DFT results

formula & symmetry & functional & remark & SHG coefficient d$_{11}$ [pm/V] \\
\hline
rhombohedral KBe$_2$(BO$_3$)F$_2$ & No. 155 & r²SCAN & signs depend on the cell's orientation & -0.54 \\